Calculated properties

| Crystal | Space group | Method | Electron effective mass in the ab plane [m0] | me* along c [m0] |
|---|---|---|---|---|
| Ge₆La₃N₁₁ | P4bm, tetragonal | r2SCAN meta-GGA | 1.8 | 1.1 |